Calculated properties

transition-state theory with Eckart tunneling on ωB97M-V//ωB97X-D3(BJ) run on gas-phase reaction Hf(CH3CH(CH3)O)4 + SiH3OH → Hf(CH3CH(CH3)O)3(OSiH3) + CH3CH(CH3)OH, second reactant: a molecular model of a lone silanol, in its smallest model; surface modeled: silica (remark: not checked against measurements; overstated, as the saddle lies below the reactants) finished: log10 of the reaction probability per collision (100 °C, high-pressure limit) = -2.2, log10 of the reaction probability per collision (200 °C, high-pressure limit) = -3.4, log10 of the reaction probability per collision (300 °C, high-pressure limit) = -4.1, log10 of the reaction probability per collision (400 °C, high-pressure limit) = -4.6
transition-state theory with Eckart tunneling on ωB97M-V//ωB97X-D3(BJ) run on ligand-exchange reaction Si(CH3)3(N(CH3)2) + BH3 → SiH(CH3)2(N(CH3)2) + BH2CH3 in the gas phase (remark: not checked against measurements) finished: log10 of the reaction probability per collision (100 °C, high-pressure limit) = -10.9, log10 of the reaction probability per collision (200 °C, high-pressure limit) = -9.8, log10 of the reaction probability per collision (300 °C, high-pressure limit) = -9.1, log10 of the reaction probability per collision (400 °C, high-pressure limit) = -8.5
transition-state theory with Eckart tunneling on ωB97M-V//ωB97X-D3(BJ) run on bimolecular gas-phase exchange TiF4 + SiH(CH3)3 → TiHF3 + SiF(CH3)3 (remark: not checked against measurements) finished: log10 of the reaction probability per collision (100 °C, high-pressure limit) = -17.1, log10 of the reaction probability per collision (200 °C, high-pressure limit) = -14.5, log10 of the reaction probability per collision (300 °C, high-pressure limit) = -12.8, log10 of the reaction probability per collision (400 °C, high-pressure limit) = -11.6
transition-state theory on optB88-vdW//r2SCAN+rVV10 run on pristine Ru(0001), reaction SiH3(NiPr2) → SiH2(NiPr2)* + H* (SiH3(NiPr2) = (diisopropylamino)silane), 1.01 nm² cell, gas at 10 Pa (remark: r2SCAN+rVV10 missed its lab check on sticking probabilities; a lower, reacted state exists; an upper limit; no saddle was found) finished: log10 of the reaction probability per collision (250 °C) = 0.0